Crystal; Functional; Remark; Bond strength as the dissociation enthalpy at T = 298 K [kJ mol⁻¹]; Δ_rG (298 K, 1 bar) [kJ mol⁻¹]; Δ_rG (500 K, 1 bar) [kJ mol⁻¹]; Δ_rG (700 K, 1 bar) [kJ mol⁻¹]
the gas-phase reaction Ti(C5Me5)I3 → Ti(C5Me5)I2 + I; ωB97M-V//PBE0-D3(BJ); the functionals disagree widely; 189.3; 143; 111; 80
gas-phase reaction LaCl3(PMe3) → LaCl3 + PMe3; ωB97M-V//PBE0-D3(BJ); not checked against measurements; 114.1; 66; 30; -6